Computed values

Q: What does DFT-LDA give for the (0001) facet of rhombohedral Bi in R-3m, #166 (film 11.5 angstroms in thickness)?
A: The specific surface energy is 0.36 J/m².
In experiments on Bi (phase not stated), the mean surface energy is 0.5 J/m² (513 K).

Q: What does PBE+D3(BJ) give for the (110) facet of MgLiBi in F-43m, #216 (film 4.6 angstroms in thickness) (remark: doubtful: it includes the strain energy of another functional's geometry)?
A: The specific surface energy is 0.46 J/m².

Q: What does optB86b-vdW give for the (100) facet of β-Ga₂O₃ in C2/m, #12 (film 17.9 angstroms in thickness) (remark: doubtful: it includes the strain energy of another functional's geometry)?
A: The specific surface energy is 0.77 J/m².

Q: What does SevenNet-0 (machine-learned potential) give for the (110) facet of monoclinic Cr₃Te₄ (film 11.2 angstroms in thickness)?
A: The specific surface energy is 0.45 J/m².

Task: estimate the rev-vdW-DF2 result for the (001) facet of MgCuAs in P4/nmm, #129 (film 12.5 angstroms in thickness) (remark: doubtful: it includes the strain energy of another functional's geometry).
Answer: specific surface energy 0.72 J/m²

Task: estimate the MACE-MPA-0 (machine-learned potential) result for the (001) facet of orthorhombic SrRuO₃ (film 5.5 angstroms in thickness).
Answer: specific surface energy 1.07 J/m²

Task: estimate the PET-OMat-S (machine-learned potential) result for the (11-20) facet of MgCd₂S₂Se in P3m1, #156 (film 6.3 angstroms in thickness).
Answer: specific surface energy 0.41 J/m²

Task: estimate the PET-OMAD-S (machine-learned potential) result for the (110) facet of MgTaN₂ in P4/mmm, #123 (film 8.7 angstroms in thickness).
Answer: specific surface energy 1.22 J/m²